First-principles data

Q: What does PBEsol give for ReFe5Ni (R3m)?
A: The density is 10.96 g/cm3, the nearest-neighbor distance averaged over all atoms is 2.461 Å, the unit cell dimension a is 2.542 Å, the c is 42.56 Å and the avg. NN distance at the Re site (12 neighbors) is 2.564 Å.

Task: estimate the HSE06 result for calcium orthostannate (Ca2SnO4) (I4/mmm).
Answer: density 4.543 g/cm3, nearest-neighbor distance averaged over all atoms 2.064 Å, unit cell dimension a 4.007 Å, c 11.97 Å and avg. NN distance at the Sn site (6 neighbors) 2.015 Å

Task: estimate the HSE06 result for SrGeS2O8 (R-3m).
Answer: density 3.888 g/cm3, nearest-neighbor distance averaged over all atoms 1.638 Å, unit cell dimension a 5.383 Å, c 17.99 Å and avg. NN distance at the Sr site (14 neighbors) 2.977 Å

Q: What does r2SCAN give for Hf3TaAl2C2 (P-6m2)?
A: The density is 10.41 g/cm3, the nearest-neighbor distance averaged over all atoms is 2.406 Å, the unit cell dimension a is 3.206 Å and the c is 28.47 Å.

Q: What does r2SCAN give for In4Al3N6Sb (R3m)?
A: The density is 5.697 g/cm3, the nearest-neighbor distance averaged over all atoms is 2.046 Å, the unit cell dimension a is 3.352 Å, the c is 67.06 Å and the avg. NN distance at the N site (4 neighbors) is 2.065 Å.

Q: What does r2SCAN give for IrGa (P63/mmc)?
A: The density is 13.69 g/cm3, the nearest-neighbor distance averaged over all atoms is 2.514 Å, the unit cell dimension a is 3.534 Å, the c is 5.876 Å and the avg. NN distance at the Ga site (6 neighbors) is 2.514 Å.

Q: What does r2SCAN give for HfTa4MoSi4 (P4/m)?
A: The density is 11.74 g/cm3, the nearest-neighbor distance averaged over all atoms is 2.536 Å, the unit cell dimension a is 6.705 Å, the c is 3.496 Å and the avg. NN distance at the Ta site (6 neighbors) is 2.644 Å.

Task: estimate the r²SCAN+rVV10 result for VPt2S6 (R-3) (spins alternating (10-10) planes).
Answer: density 6.268 g/cm3 and nearest-neighbor distance averaged over all atoms 2.384 Å

Q: What does r2SCAN give for MgSn2HgSe4 (Imma) (Imma ordering, 46% unlike pairs)?
A: The density is 6.521 g/cm3, the nearest-neighbor distance averaged over all atoms is 2.857 Å, the unit cell dimension a is 8.149 Å, the lattice parameter b is 8.224 Å and the c is 11.83 Å.

Task: estimate the PBEsol result for MgCd2ZnS4 (P-42m).
Answer: density 4.043 g/cm3, nearest-neighbor distance averaged over all atoms 2.398 Å, unit cell dimension a 5.669 Å, c 5.658 Å and avg. NN distance at the S site (4 neighbors) 2.455 Å

Task: estimate the PBEsol result for SrSb4 (P21/c).
Answer: density 4.977 g/cm3, nearest-neighbor distance averaged over all atoms 2.901 Å, unit cell dimension a 6.302 Å, lattice parameter b 6.246 Å, c 9.787 Å and angle between the a and c axes of the conventional cell 95.46 deg

Q: What does PBEsol give for Co2RhNi2Al5 (Amm2)?
A: The density is 6.606 g/cm3, the nearest-neighbor distance averaged over all atoms is 2.462 Å, the unit cell dimension a is 2.843 Å, the lattice parameter b is 4.089 Å, the c is 20.46 Å and the avg. NN distance at the Rh site (14 neighbors) is 2.677 Å.

Q: What does r2SCAN give for LiCa2RuO6 (I4/m)?
A: The density is 4.296 g/cm3, the nearest-neighbor distance averaged over all atoms is 1.991 Å, the unit cell dimension a is 5.275 Å, the c is 7.895 Å and the avg. NN distance at the Ca site (12 neighbors) is 2.707 Å.

Task: estimate the r2SCAN result for WRu4 (I4/m).
Answer: density 13.93 g/cm3, nearest-neighbor distance averaged over all atoms 2.654 Å, unit cell dimension a 6.064 Å, c 3.814 Å and avg. NN distance at the Ru site (12 neighbors) 2.704 Å

Q: What does r²SCAN+rVV10 give for TaCuTe5 (Cmcm)?
A: The density is 7.579 g/cm3, the nearest-neighbor distance averaged over all atoms is 2.713 Å, the unit cell dimension a is 3.709 Å, the lattice parameter b is 13.67 Å, the c is 15.25 Å and the avg. NN distance at the Cu site (6 neighbors) is 2.662 Å.

Q: What does PBEsol give for ZrTaFe7 (Cm)?
A: The density is 9.698 g/cm3, the nearest-neighbor distance averaged over all atoms is 2.404 Å, the unit cell dimension a is 4.590 Å, the lattice parameter b is 8.342 Å, the c is 6.351 Å and the angle between the a and c axes of the conventional cell is 111.0 deg.

Task: estimate the r²SCAN+D3(BJ) result for Ca2CoO3Br (P4/nmm).
Answer: density 4.375 g/cm3, nearest-neighbor distance averaged over all atoms 2.137 Å, unit cell dimension a 3.717 Å, c 14.67 Å and avg. NN distance at the Co site (5 neighbors) 1.865 Å

Task: estimate the HSE06 result for LiHg2AlSe4 (I-4).
Answer: density 6.005 g/cm3, nearest-neighbor distance averaged over all atoms 2.486 Å, unit cell dimension a 5.901 Å, c 11.93 Å and avg. NN distance at the Hg site (4 neighbors) 2.675 Å

Q: What does PBEsol give for NpN (P63/mmc)?
A: The density is 14.88 g/cm3, the nearest-neighbor distance averaged over all atoms is 2.411 Å, the unit cell dimension a is 3.430 Å, the c is 5.502 Å and the minimum distance from Np to any other atom is 2.411 Å.
Measurements on NpN (Fm-3m) find a density of 14.191 g/cm³ (X-ray density).

Q: What does r2SCAN give for Hf2ZrSiO8 (P-42m)?
A: The density is 8.043 g/cm3, the nearest-neighbor distance averaged over all atoms is 1.893 Å, the unit cell dimension a is 4.990 Å, the c is 5.010 Å and the avg. NN distance at the Si site (4 neighbors) is 1.673 Å.

Q: What does rVV10 give for C2H4P4 (Cc)?
A: The density is 1.560 g/cm3, the nearest-neighbor distance averaged over all atoms is 1.472 Å, the unit cell dimension a is 5.989 Å, the lattice parameter b is 14.32 Å, the c is 7.663 Å and the angle between the a and c axes of the conventional cell is 100.1 deg.

Task: estimate the r2SCAN result for Ba4ZnCuF12 (C2/m).
Answer: density 5.573 g/cm3, nearest-neighbor distance averaged over all atoms 2.250 Å, unit cell dimension a 5.823 Å, lattice parameter b 15.93 Å, c 5.823 Å and angle between the a and c axes of the conventional cell 90.02 deg

Task: estimate the r2SCAN result for Sc2Rh4Au2B (I4/mmm).
Answer: density 11.25 g/cm3, nearest-neighbor distance averaged over all atoms 2.254 Å, unit cell dimension a 5.783 Å, c 8.002 Å and average distance from the Au site to the atoms in its nearest-neighbour shell 2.139 Å

Q: What does r2SCAN give for CaNi2Pd2Al6 (Amm2)?
A: The density is 5.133 g/cm3, the nearest-neighbor distance averaged over all atoms is 2.527 Å, the unit cell dimension a is 3.934 Å, the lattice parameter b is 7.091 Å, the c is 12.35 Å and the average distance from the Al site to the atoms in its nearest-neighbour shell is 2.750 Å.

Q: What does PBEsol give for ZnScPdNi (F-43m)?
A: The density is 7.933 g/cm3, the nearest-neighbor distance averaged over all atoms is 2.655 Å, the unit cell dimension a is 6.133 Å and the avg. NN distance at the Zn site (8 neighbors) is 2.655 Å.

Q: What does r2SCAN give for SiSn (P63/mmc)?
A: The density is 5.418 g/cm3, the nearest-neighbor distance averaged over all atoms is 2.828 Å, the unit cell dimension a is 3.875 Å, the c is 6.920 Å and the minimum distance from Sn to any other atom is 2.828 Å.

Q: What does HSE06 give for Ag2HgSiOTe3 (Cm)?
A: The density is 6.077 g/cm3, the nearest-neighbor distance averaged over all atoms is 2.292 Å, the unit cell dimension a is 9.394 Å, the lattice parameter b is 8.570 Å, the c is 7.159 Å and the angle between the a and c axes of the conventional cell is 126.9 deg.

Task: estimate the r2SCAN result for La3B2C2O2 (C2/m).
Answer: density 6.142 g/cm3, nearest-neighbor distance averaged over all atoms 1.873 Å, unit cell dimension a 12.80 Å, lattice parameter b 3.692 Å, c 6.488 Å and angle between the a and c axes of the conventional cell 119.3 deg

Task: estimate the r2SCAN result for TiNi4Zn2Ge (P4/mmm).
Answer: density 8.346 g/cm3, nearest-neighbor distance averaged over all atoms 2.489 Å, unit cell dimension a 4.110 Å, c 5.724 Å and avg. NN distance at the Ti site (14 neighbors) 2.688 Å

Q: What does HSE06 give for Hg4As3P5 (P1)?
A: The density is 6.624 g/cm3, the nearest-neighbor distance averaged over all atoms is 2.349 Å, the unit cell dimension a is 5.315 Å, the lattice parameter b is 5.551 Å, the c is 10.04 Å and the avg. NN distance at the Hg site (4 neighbors) is 2.615 Å.

Task: estimate the r2SCAN result for Ag4Sb (C2/m).
Answer: density 9.675 g/cm3, nearest-neighbor distance averaged over all atoms 2.916 Å, unit cell dimension a 9.392 Å, lattice parameter b 4.237 Å, c 6.661 Å and angle between the a and c axes of the conventional cell 134.2 deg

Q: What does r²SCAN+rVV10 give for CoTeCl (P21/m)?
A: The density is 5.707 g/cm3, the nearest-neighbor distance averaged over all atoms is 2.395 Å, the unit cell dimension a is 5.867 Å, the lattice parameter b is 3.515 Å, the c is 6.268 Å and the angle between the a and c axes of the conventional cell is 91.77 deg.